Calculated properties

Mo1 S5 Se1 Ta2, Vac(Se)× defect in a sheet, 36-atom supercell; r²SCAN (remark: doubtful); E_vac − E_F: 5.71 eV
ZrGa2-type TiAl₂, Mn(Ti) defect, 1/12 substitution; GGA-PBEsol; substitution energy: 1.19 eV
O6 Sc1 Ta1 Zr1 (100) (P4₂nm, no. 102), 9.6 Å thick; HISS+SOC; calculated bandgap energy: 6.03 eV
Co1 Ni3 (112̄0) (R3̄m, no. 166), 7.3 Å thick; r²SCAN; surface energy per unit area: 2.53 J/m2
Cd2 Hg3 S3 Se2 (010) (Imm2, no. 44), 6.3 Å thick; HSE; calculated bandgap energy: 1.64 eV
TaNbN (P21/m), (001) surface, 10.8 Å film; r²SCAN; average nearest-neighbor distance: 2.129 Å; geometric slab thickness excluding atomic radii: 9.372 Å; minimum atomic pair distance r_min: 2.072 Å
Ag1 Cu6 In1 Ni4 Sn4 (C2/m, no. 12); PET-OMat-S (machine-learned potential); formation energy per atom: -0.02 eV/atom
W3MoS5Te3 (P3m1); r²SCAN+rVV10; a: 3.294 Å; lattice parameter c: 26.34 Å
Ni5 Rh1 Ti6 (C2/m, no. 12); GGA-PBEsol; a: 13.37 Å; unit cell dimension b: 5.560 Å; lattice parameter c: 4.488 Å; density ρ: 7.146 g/cm^3; average nearest-neighbor distance: 2.525 Å; β (conventional cell): 107.7 degrees
Al1 Ir1 Mg1 Rh1 (F4̄3m, no. 216), Vac(Mg)× defect, pure-element reservoirs, 32-atom supercell; r²SCAN+D3(BJ) (remark: doubtful); formation enthalpy: 3.22 eV
Mg5 S1 Te4 (Imm2, no. 44); r²SCAN; effective mass of electrons: 0.25 m0
WPd2Ag (P4/mmm); SevenNet-l3i5 (machine-learned potential); average volume per atom: 15.8 Å³ per atom
Al1 Au4 Fe15 Zr4 (R3m, no. 160); r²SCAN; near-Fermi-level density of states (DOS, window half-width ≈ 0.4 eV): 0.677 states/eV per atom; DOS spin polarization near E_F: -37.01 %; largest on-site spin moment: 2.674 Bohr magnetons
Mn2Rh3Ge (P-3m1); GGA-PBEsol; speed of sound (shear waves, polycrystal): 3.079 km s⁻¹; Debye temperature from elastic constants: 431.0 K
K1 La1 S1 Se1 (R3m, no. 160); LDA; effective mass of electrons: 0.67 m0
L12 Fe3Pt (Pm-3m), Si substituting for Pt, 1 in 8; r²SCAN; near-Fermi-level density of states (DOS, window half-width ≈ 0.4 eV): 0.844 states/eV per atom; DOS spin polarization near E_F: -69.65 %; largest on-site spin moment: 3.087 Bohr magnetons
Cs1 F3 Na2 (010) (Immm, no. 71), 4.6 Å thick; SOGGA (remark: doubtful: it includes the strain energy of another functional's geometry); surface energy per unit area: 0.27 J/m2
SrCo4Ge6 (I-42m), (001) surface, 8.5 Å film; GGA-PBEsol; electron affinity (EA): 4.32 eV
Ca2BN2Cl (Pnma), (001) surface, 13.4 Å film; PET-OMat-S (machine-learned potential); surface energy per unit area: 1.51 J/m2
As1 Ba2 Sb1 Zn1 (100) (P2₁/m, no. 11), 14.9 Å thick; HISS; electron affinity (EA): 2.33 eV
Mg3Hf2TiN6 (C2/m), (100) surface, 19.8 Å film; GGA-PBEsol; ionization potential: 3.98 eV
Zn4S3Te (I-42m); Stillinger-Weber (force field); C44: 41.57 GPa; ω_max(Γ) of the simulation cell: 446.1 cm⁻¹; Poisson's ratio ν_H in the Hill approximation: 0.320; v_L (polycrystal): 5.359 km s⁻¹; speed of sound (shear waves, polycrystal): 2.758 km s⁻¹; Debye temperature from elastic constants: 327.6 K
CaAu10Cu2 (P-1), neutral N interstitial, 26-atom cell, from the pure elements; r²SCAN+SOC (remark: doubtful: it includes the strain energy of another functional's geometry); formation enthalpy: 2.32 eV
Ag1 In1 Mg2 Se4 (I4̄2m, no. 121), Ga(In) defect, 1/5 substitution; HSE; substitution energy: -0.10 eV
Ga2 Mg1 Pt2 Zn2 (R3̄m, no. 166), Al(Pt) defect, 1/8 substitution; r²SCAN; near-Fermi-level density of states (DOS, window half-width ≈ 0.4 eV): 0.274 states/eV per atom
Al3 As1 B1 P3 (010) (Pmm2, no. 25), 9.3 Å thick; GGA-PBEsol; E_vac − E_F: 4.98 eV
Cd5 Hg1 Te6 (P1, no. 1); HSE; calculated largest gap near E_F: 1.138 eV; calculated occupied-unoccupied gap: 1.138 eV
M'-YTaO₄, Sr(Y) defect, 1/4 substitution; SevenNet-0 (machine-learned potential); substitution energy: 3.45 eV
Br2 Cl2 Pt1 (P1̄, no. 2), Te(Br) defect, 1/14 substitution; rMGGAC; total spin magnetic moment of the cell: 0.994 Bohr magnetons; largest on-site spin moment: 0.521 Bohr magnetons
As2 Se3 (C2/m, no. 12), Ti(As) defect (3-fold site), 1/12 substitution; r²SCAN+rVV10; substitution energy: -2.22 eV
GaAlBAs3 (Pm), S substituting for As (site 6 of 6), 1 in 24; HSE (remark: doubtful: it includes the strain energy of another functional's geometry); substitution energy: 1.20 eV
CsCo2P2 (I4/mmm); GGA-PBEsol; lowest zone-center optical phonon frequency (negative if imaginary): 75.63 cm⁻¹